compound & space group & functional & remark & difference in adsorption energy (H minus NH₂) calculated with the RPBE functional [eV] \\
\hline
cubic Be1 Ir1 & #221 & RPBE & +0.05 eV on another face & -0.39 \\